Simulation summary

AlPtU (space group P-62m), (10-10) slab, 11.9 Å slab | DFT (LDA) (remark: doubtful: it includes the strain energy of another functional's geometry) | specific surface energy: 2.0 J m⁻²
GaInS2Se (space group Cm), (010) slab, 5.7 Å slab | hybrid DFT (HSE06) | specific surface energy: 0.4 J m⁻²
WLi2O4(IV), (100) slab, 9.8 Å slab | hybrid DFT (HSE06) | specific surface energy: 0.3 J m⁻²
Y2RuF2 (space group I4/mmm), (101) surface, 13.5 Å film | PET-MAD-S 1.6 (machine-learned potential) | specific surface energy: 1.1 J m⁻²
AlRu2Mo (space group P4/mmm), (110) slab, 8.4 Å slab | r2SCAN+SOC (remark: doubtful: it includes the strain energy of another functional's geometry) | specific surface energy: 2.7 J m⁻²
Cu3Au2 (space group R-3m), (0001) slab, 7.1 Å slab | EAM (force field) | specific surface energy: 1.3 J m⁻² [experiment: Cu0.6Au0.4 (alloy): mean surface energy 0.93 J/m² (1123 K)]
TiTa2SiC4 (space group P3m1), (11-20) slab, 4.9 Å slab | DFT-PBEsol | specific surface energy: 2.1 J m⁻²
Mg2B (space group P-3m1), (11-20) slab, 9.4 Å slab | DFT (r2SCAN) | specific surface energy: 1.2 J m⁻²
Ni5V (space group C2/m), (110) slab, 12.5 Å slab | DFT (LDA) (remark: doubtful: it includes the strain energy of another functional's geometry) | specific surface energy: 3.5 J m⁻²
AuCs5As2 (space group R-3m), (11-20) slab, 6.1 Å slab | DFT-PBEsol | specific surface energy: 0.2 J m⁻²
BaTeSe2 (space group C2/c), (001) slab, 7.2 Å slab | rVV10 (remark: doubtful: it includes the strain energy of another functional's geometry) | specific surface energy: 0.4 J m⁻²
ScRbGeCl6 (space group P312), (11-20) slab, 6.7 Å slab | PET-OMat-S+D3(BJ) (machine-learned potential) | specific surface energy: 0.2 J m⁻²
PdPtZr6 (space group I4/mmm), (100) slab, 7.0 Å slab | DFT (r2SCAN) | specific surface energy: 1.7 J m⁻²
Rb2GeBr2I2 (space group I4/mmm), (001) slab, 9.1 Å slab | DFT-PBEsol | specific surface energy: 0.1 J m⁻²
Pd5Ge (space group C2/m), (110) slab, 13.3 Å slab | PET-MAD-S 1.6 (machine-learned potential) | specific surface energy: 1.4 J m⁻²
InKSbH (space group R3m), (11-20) slab, 11.3 Å slab | r2SCAN+D3(BJ) | specific surface energy: 0.5 J m⁻²